DFT results

Formula, Space group, Case, Method, Remark, Result
monoclinic WO2, No. 14, -, r2SCAN+U, -, computed bandgap 0.80 eV
Ga2Bi2Se5, No. 164, temperature: 300, Boltzmann equation in PET-MAD (on a structure that the potential relaxed and DFT didn't), -, "mean free path above which phonons carry half of the heat at 300 K (Boltzmann transport, machine-learned potential) 28.9 nm"
Sr4LiB3N6, No. 229, -, "an independent-particle absorption spectrum (r2SCAN, shifted to HSE06's gap)", -, Δn at 589 nm 0.000; refractive index at 589 nm 2.03; computed absorption onset offset E_onset − Eg 1.31 eV
LaNaGeI6, No. 149, -, r2SCAN+rVV10, -, formation energy -1.19 eV/atom
calcite-type InBO3, -, -, r2SCAN, -, DOS effective mass of electrons mde 0.46 m_e; m*e along the lightest axis 0.40 m_e; effective electron mass mn* in the direction of largest mass 0.64 m_e; vertical energy gap from the conduction band edge to the next band up 3.56 eV; density of states effective mass of holes mdh 6.49 m_e; minimum eigenvalue of the hole effective-mass tensor 1.38 m_e
Au2CsF7, No. 9, -, LDA, -, net magnetization 0.00 μ_B/atom
orthorhombic BaGeO3, -, gap: G0W0, the Bethe-Salpeter equation (on r2SCAN's bands), -, BSE-calculated electron–hole binding energy of the lowest-lying spin-singlet exciton 0.595 eV; first bright exciton energy above S1 1 meV; energy of the first non-dark singlet exciton relative to the lowest singlet 1 meV; total oscillator strength per unit volume of the lowest-energy bright exciton 0.25 per nm³; oscillator strength of the first bright exciton along its strongest polarization direction 0.7 per nm³
LuCsTe2, No. 166, -, r2SCAN, without LO-TO splitting, highest phonon wavenumber at q = 0 (without LO–TO splitting) 142 1/cm